First-principles data

r2SCAN+rVV10 predicts that a neutral O vacancy (3-fold site) in Sr2CdTeO6 in C2/m (30-atom cell, from the pure elements) has a formation energy of 3.64 eV.
DFT-HSE06 gives the (10-10) surface of hexagonal RhAl2 in P-62m (18.4 Å slab) (remark: doubtful: it includes the strain energy of another functional's geometry) a surface energy γ of 1.89 J/m^2.
vdW-DF3-opt1 predicts that orthorhombic TaNb2Mo2Si10 in Fmmm has a D(E) averaged from about 0.4 eV below to about 0.4 eV above EF of 0.287 states/eV per atom.
DFT-HSE06 gives a neutral aluminum monovacancy in rhombohedral Nb2CuAl3 in R-3m (vs. pure elements, 24 atoms/cell) (remark: doubtful: it includes the strain energy of another functional's geometry) a formation energy of 3.17 eV.